Computed values

formula  symmetry  system  theory  remark  result
MgHgS2  #122  neutral vacant Hg site, 40-site supercell  r2SCAN+D3(BJ)  -  total magnetization of the cell 1.991 μB; highest spin magnetic moment among all atomic sites 0.238 μB
TaRuCo(10-10) surface  #194  14.6 Å thick film  PBEsol  -  density of states within about 0.2 eV of the Fermi energy 0.617 states/eV per atom; degree of spin polarisation around EF -9.63 %; highest spin magnetic moment among all atomic sites 0.811 μB
Pt3GeBi5  -  (10-10) thin film, thickness ≈ 11 Å, indices referred to the ordered cell  r2SCAN  -  density of states within about 0.2 eV of the Fermi energy 0.447 states/eV per atom
HfTeSe4  C2/m  sheet, 1 layer  r2SCAN+D3(BJ)  -  ionization energy 5.8 eV
Ni6ZnAl8  R-3  -  PBEsol  doubtful  density of states within about 0.4 eV of the Fermi energy 0.340 states/eV per atom
ZrRuIrAl  #216  -  SG4  -  min. optical phonon freq. at Γ (imag. as negative) 192.1 1/cm
TiTa2NbC4  R3m  neutral Ti-on-Ta antisite (site 2 of 2), 32-atom cell  LAK  -  density of states within about 0.4 eV of the Fermi energy 0.306 states/eV per atom
Fe11Si5  Pm-3m  -  OFR2  -  density of states within about 0.4 eV of the Fermi energy 0.733 states/eV per atom; highest spin magnetic moment among all atomic sites 2.595 μB
LaAl  Cmcm  -  r2SCAN+SOC  -  average volume per atom 27 Å3/atom
Sn3O4  P21/c  Na substituting for Sn (3-fold site), 1 in 12  PET-OMat-S (machine-learned potential)  doubtful: it includes the strain energy of another functional's geometry  substitution energy 0.7 eV
InBi (indium bismuthide)  #129  Te dopant on an In site, 1 out of 16  r2SCAN+rVV10  -  density of states within about 0.4 eV of the Fermi energy 0.308 states/eV per atom
Zr2TiS4Se2  Cm  -  HSE06+D3(BJ)  doubtful  electron effective mass 0.70 m0
Pb2O3 (lead sesquioxide)  #14  (001) facet, 14.4 Å thick film  r2SCAN+rVV10  -  electron affinity 4.4 eV
UNiO4  Imma  neutral O vacancy (next to 1 Ni and 2 U), 24-atom cell, from the pure elements  r2SCAN  doubtful  formation energy 4.2 eV
PtTa2Se6  -  neutral vacant Ta site in a sheet, 27-site supercell  r2SCAN+D3(BJ)-ATM  doubtful  work function φ 5.2 eV
Zr2Sn3S7Se3  #8  -  MACE-MPA-0+D3(BJ) (machine-learned potential)  -  K0 38 GPa